Formula, System, Functional, Bond order (Wiberg) of the In–O linkage to the departing fragment
"first transition state in cleaving the In-O bond of an In(OH)F(H2O)-OIn(OH)2(H2O) cluster (model of In2O3) with H2O2 in water, keeping the O-O bond of H2O2", "3 further explicit waters, etchant at 1 mol/L, a path on which the metal first binds the new group; at this point: In-O forms", ωB97M-V/SMD//B3LYP-D4, 0.36